crystal  space group  case  functional  remark  calculated E_gap [eV]  lab value
S2As2O9  P21/c  at 1 GPa  LMBJ  -  5.92  -
Th₄N₂As₂SO  C222, no. 21  -  sX-LDA  -  0.59  -
Ba₂LuGaAu₂Te₆  C2/m, no. 12  -  DFT (LDA)  -  0.00  -
bismuth-IV  -  uniaxial strain ε = -2% along [010]  hybrid DFT (HSE06)  -  0.00  Bi (phase not stated): band gap 0.8 eV (monolayer, planar honeycomb bonded to SiC(0001), topologically nontrivial gap)
HfCo₂Sn  P4₂/mmc, no. 131  -  DFT (r2SCAN)  -  0.00  -
B20 CrGe  P213  -  DFT (PBEsol)  -  0.00  -
SbGaCl₆  C2, no. 5  -  GW (G₀W₀@HSE06)  -  5.10  -
Ba₂OsP₂  I4/mmm, no. 139  at 4 gigapascals  DFT (LDA)  -  0.00  -
Ba₄SbTe₂I  F222, no. 22  -  DFT (r2SCAN)  -  0.59  -
BaSrRu₂O₆  Imm2, no. 44  uniaxial strain ε = -0.75% along [001]  DFT (r2SCAN)  -  0.00  -
CsNa₂TaSe₃O  Cm, no. 8  -  B3LYP  -  3.85  -
C₁₀H₆O₆  C2/c, no. 15  at 1.5 gigapascals  DD-PBE0  -  4.56  -
Y₂PbSi  Amm2, no. 38  lattice fixed to that of Y₂SiGe  HSE12  -  0.00  -
Cd3MgSSe3  P3m1  -  SCAN0  -  2.82  -
C6H14N4O4S2  P-1  -  HSE06+D3(BJ)  -  3.66  -
Y₄H₁₁F  Cm, no. 8  lattice fixed to that of La₄H₁₁F  hybrid DFT (HSE06)  doubtful: a control may not isolate what it is meant to, or may not be quite as described  1.55  -
perovskite YGaO₃  -  -  DFT (PBEsol)  -  3.98  -
cesium uranate (Cs₂UO₄)  Cmmm, no. 65  uniaxial strain ε = +2% along [100]  DD-r²SCANH  doubtful: the step to a band edge, which was taken from another method's bands, may not hold here  5.97  -
Mo₄Co₂NiAg  Pmm2, no. 25  -  DFT (r2SCAN)  -  0.00  -
UNi2P2  I4/mmm  +2.25% uniaxial strain along [110], other dimensions held  hybrid DFT (HSE06)  -  0.00  -
Cd2SiGeP3As  P1  -  hybrid DFT (HSE06)  -  1.90  -
LiCoSe₂  R3̄m, no. 166  -  hybrid DFT (HSE06)  -  1.15  -
C₂Cl₂FNS  P2₁2₁2₁, no. 19  under biaxial strain of +2.4% in the (001) plane  HSE06+D3  -  5.24  -
MgCdHgS₃  C222₁, no. 20  -  DFT (PBEsol)  -  1.06  -
YPt₇  Fm3̄m, no. 225  -  DFT (r2SCAN)  -  0.00  -
Nb₂CoCu  I4/mmm, no. 139  +3% strain along [110], no Poisson relaxation  hybrid DFT (HSE06)  -  0.00  -
C₄H₁₂F₄O₂S₂Sn₂  P1̄, no. 2  at 4.5 gigapascals  hybrid DFT (HSE06)  -  4.91  -
L12 Fe3Pt  Pm-3m  +3% uniaxial strain along [110]  PBEsol+DMFT  -  0.00  -
LaCoPtSi₂  P4/nmm, no. 129  NM calculation  hybrid DFT (HSE06)  -  0.00  -
dolomite (CaMgC₂O₆)  -  +1.6% strain along [112̄0], no Poisson relaxation  DD-r²SCANH  -  9.74  -
CoFe₃N₄  Pc, no. 7  -  vdW-DF2  -  0.00  -
Hf₃ZrO₈  I4̄2m, no. 121  under biaxial strain of +1% in the (001) plane  HSE06@PBE  -  6.25  -